First-principles data

Compound  Symmetry  Functional  Formation energy per atom [eV atom⁻¹]
Tm₂CuSb₄  P4̄m2, no. 115  DFT (r2SCAN)  -0.72